First-principles data

At the PBEsol+DMFT level, neutral S on the As site (S_As) in a sheet of MnAsS₄ (36-atom cell) shows a largest long-lived d-shell local moment in the paramagnetic state of 2.444 Bohr magnetons and an instantaneous d-shell moment (maximum over sites) of 2.830 Bohr magnetons.

According to PBEsol+DMFT, Ta5Fe in C2/m has a largest long-lived d-shell local moment in the paramagnetic state of 0.324 Bohr magnetons, an instantaneous d-shell moment (maximum over sites) of 1.790 Bohr magnetons and a ratio of the quasiparticle effective mass to the band mass of 1.130.

At the PBEsol+DMFT level, a neutral Cs vacancy (V_Cs) in orthorhombic MnGdCsSe₃ in Cmcm, orthorhombic (36-atom cell) (remark: not the ground state) shows a largest long-lived d-shell local moment in the paramagnetic state of 4.640 Bohr magnetons and an instantaneous d-shell moment (maximum over sites) of 4.682 Bohr magnetons.

At the PBEsol+DMFT level, a (101̄1)-oriented surface of rhombohedral Ir₃Fe₂ in R3̄m, rhombohedral (6.9 Å film) shows a largest long-lived d-shell local moment in the paramagnetic state of 2.684 Bohr magnetons and an instantaneous d-shell moment (maximum over sites) of 2.882 Bohr magnetons.

At the PBEsol+DMFT level, a (1 1 1)-oriented surface of cubic Mn₈N in Fm3̄m, cubic (4.1 Å film) shows a largest long-lived d-shell local moment in the paramagnetic state of 1.113 Bohr magnetons, an instantaneous d-shell moment (maximum over sites) of 2.470 Bohr magnetons and a ratio of the quasiparticle effective mass to the band mass of 2.382.

According to PBEsol+DMFT, SrNi4O8 in R-3m has a largest long-lived d-shell local moment in the paramagnetic state of 1.679 Bohr magnetons and an instantaneous d-shell moment (maximum over sites) of 1.774 Bohr magnetons.

At the PBEsol+DMFT level, a (0 0 1)-oriented surface of orthorhombic Zn₂Fe in Cmcm, orthorhombic (6.3 Å film) shows a largest long-lived d-shell local moment in the paramagnetic state of 2.239 Bohr magnetons and an instantaneous d-shell moment (maximum over sites) of 2.534 Bohr magnetons.

According to PBEsol+DMFT, rhombohedral Al₈Mn₅ in R3m, rhombohedral has a largest long-lived d-shell local moment in the paramagnetic state of 0.754 Bohr magnetons and an instantaneous d-shell moment (maximum over sites) of 2.106 Bohr magnetons.

At the PBEsol+DMFT level, Heusler MnCo2Si in Fm-3m shows a largest long-lived d-shell local moment in the paramagnetic state of 3.299 Bohr magnetons and an instantaneous d-shell moment (maximum over sites) of 3.499 Bohr magnetons.

At the PBEsol+DMFT level, a neutral Ag vacancy (V_Ag) in cubic AgNi₄Zr in F4̄3m, cubic (24-atom cell) shows a largest long-lived d-shell local moment in the paramagnetic state of 0.123 Bohr magnetons and an instantaneous d-shell moment (maximum over sites) of 1.018 Bohr magnetons.

At the PBEsol+DMFT level, Y substituting for Zr in ZrTaCo4 in F-43m (1 in 4) shows a largest long-lived d-shell local moment in the paramagnetic state of 0.302 Bohr magnetons and an instantaneous d-shell moment (maximum over sites) of 1.505 Bohr magnetons.

According to PBEsol+DMFT, layered RhLiO₂ has a largest long-lived d-shell local moment in the paramagnetic state of 0.042 Bohr magnetons and an instantaneous d-shell moment (maximum over sites) of 0.985 Bohr magnetons.

According to PBEsol+DMFT, a (1 1 0)-oriented surface of cubic AlCuNiCo in F4̄3m, cubic (7.9 Å film) has a largest long-lived d-shell local moment in the paramagnetic state of 0.884 Bohr magnetons, an instantaneous d-shell moment (maximum over sites) of 1.527 Bohr magnetons and a ratio of the quasiparticle effective mass to the band mass of 2.313.

According to PBEsol+DMFT, cubic CuCo₄Nb in F4̄3m, cubic has a largest long-lived d-shell local moment in the paramagnetic state of 0.448 Bohr magnetons and an instantaneous d-shell moment (maximum over sites) of 1.759 Bohr magnetons.

At the PBEsol+DMFT level, a (1 0 0)-oriented surface of tetragonal Sn₃FeCa in I4mm, tetragonal (9.4 Å film) (remark: doubtful: the cells may differ in a second way, such as a distortion that only some of them made, so their differences needn't come from the stated change) shows a largest long-lived d-shell local moment in the paramagnetic state of 1.397 Bohr magnetons.

At the PBEsol+DMFT level, monoclinic TiRbSe₂ in C2/c, monoclinic shows a largest long-lived d-shell local moment in the paramagnetic state of 0.707 Bohr magnetons, an instantaneous d-shell moment (maximum over sites) of 1.577 Bohr magnetons and a ratio of the quasiparticle effective mass to the band mass of 2.237.